PBEsol run on α-cristobalite SiO2(101) with 4.9 single silanols per nm², band of the C-H stretch of CH bonded to two C and O (3 modes per cell) at the reacting site after the step O-H* + Hf(OiPr)4 → O-Hf(OiPr)3* + iPrOH, 1.6 nm² cell (remark: not checked against measurements; another conformer than in r2SCAN+rVV10; the product may have lower forms) finished: surface-normal component of the infrared intensity per cell = 42 km/mol